DFT results

We ran SCAN+rVV10 on Ti2Sb2TeSe [Imm2] and found that its density of states within about 0.4 eV of the Fermi level is 0.295 states/eV per atom.

We ran r²SCAN on Ga2BP3(11-20) [P3m1] (film thickness 5.4 Å) (remark: doubtful: the gap is so narrow that the bands may be crossed or inverted) and found that its theoretical smallest direct gap is 0.269 eV.

When chromium incorporated on the vanadium sublattice (Cr_V) in V2GaC [P6_3/mmc] (1-in-16 replacement) is calculated with GGA-PBEsol, the substitution energy is 0.80 eV.

When GaAl4P2Sb3(010) [Cm] (film thickness 8.3 Å) is calculated with r²SCAN, the electron affinity is 4.10 eV.

When Cd substituting for Ga in Ba2GaAl [R3m] (1 in 7) is calculated with r²SCAN, the lattice constant a is 4.536 Å, the lattice constant c is 27.81 Å, the mean distance from the doped site to its 3 nearest neighbours is 2.715 Å and the change in volume per atom is 1.567 %.

We ran TM on Rh2Pt [P-3m1] and found that its formation energy is -0.01 eV per atom.

We ran r2SCAN+SOC on Zr4Ag3(100) [I4/mmm] (film thickness 6.7 Å) and found that its theoretical band gap is 0.00 eV.

When NiAuSn6 [C2/m] is calculated with GGA-PBEsol, the volume is 25.3 Å³ per atom.

We ran AM05 on cesium incorporated on the barium sublattice (Cs_Ba) in Ba3Cr2S6 [R-3c] (1-in-12 replacement) (remark: not the ground state; doubtful: it includes the strain energy of another functional's geometry) and found that its substitution energy is 2.49 eV.

When molybdenum incorporated on the niobium sublattice (Mo_Nb) (site 2 of 2) in Ti5Nb3CN7 [Cm] (1-in-6 replacement) is calculated with r²SCAN, the substitution energy is 1.54 eV.

We ran mBEEF on tungsten incorporated on the tantalum sublattice (W_Ta) in TaMnGe [P-62m] (1-in-9 replacement) and found that its density of states within about 0.4 eV of the Fermi level is 0.737 states/eV per atom, its spin polarisation near the Fermi level is -19.85 %, its net spin moment of the cell is 25.14 μB and its largest spin moment on one atom is 3.130 μB.

When MgRuCoSi [F-43m] is calculated with GGA-PBEsol, the elastic constant C44 is 90.84 GPa, the Poisson's ratio (Hill average) is 0.291, the longitudinal speed of sound in a polycrystal is 6.688 km/s, the transverse speed of sound in a polycrystal is 3.632 km/s and the elastic Debye temperature is 524.2 K.

When Pt2PdSi4(10-11) [R-3m] (film thickness 9.9 Å) is calculated with HISS, the density of states within about 0.2 eV of the Fermi level is 0.340 states/eV per atom.

When scandium incorporated on the calcium sublattice (Sc_Ca) in Ca2YPt9 [C2/m] (1-in-6 replacement) is calculated with PET-OMat-S (machine-learned potential), the substitution energy is -0.04 eV.

When NaLi2Sb(110) [Fm-3m] (film thickness 16.7 Å) is calculated with r²SCAN, the electron affinity is 2.60 eV.

When Zr6AuAg [I4/mmm] is calculated with HSE, the density of states within about 0.4 eV of the Fermi level is 0.672 states/eV per atom.

When In3Ga3SeTe5 [Cm] is calculated with HSE06+D3(BJ), the theoretical widest gap near the Fermi level is 1.448 eV and the theoretical gap between filled and empty levels is 1.448 eV.

When Sn substituting for Al (site 4 of 4) in Ga4Al4AsSb7 [Cm] (1 in 12) is calculated with HSE, the theoretical widest gap near the Fermi level is 0.827 eV and the theoretical gap between filled and empty levels is 0.000 eV.

When CaIn2Ga2(100) [I4/mmm] (film thickness 6.8 Å) is calculated with HISS (remark: doubtful: it includes the strain energy of another functional's geometry), the surface energy is 0.62 J/m².

When a neutral H interstitial in Ta3Nb5As3P5 [Cm] (32-atom cell, from the pure elements) is calculated with r2SCAN+SOC (remark: doubtful: it includes the strain energy of another functional's geometry), the formation energy is -0.12 eV.

When Mg2CdHgSe4(11-20) [P3m1] (film thickness 4.3 Å) is calculated with HSE, the theoretical band gap is 3.10 eV.

When Sb substituting for Te (site 2 of 3) in Mg2Cd3Se2Te3 [Cm] (1 in 9) is calculated with LDA, the theoretical widest gap near the Fermi level is 0.567 eV and the theoretical gap between filled and empty levels is 0.000 eV.

We ran GGA-PBEsol on Sc3FeIn3Ge2 [P-62m] and found that its lattice constant a is 7.026 Å, its lattice constant c is 3.977 Å, its density is 6.647 g/cm³, its mean distance to the nearest neighbour is 2.703 Å and its shortest distance between two atoms is 2.631 Å.

When Mg6PtAg2 [P-3m1] is calculated with EAM (force field), the lowest optical phonon at the zone centre (negative if imaginary) is 63.35 cm⁻¹.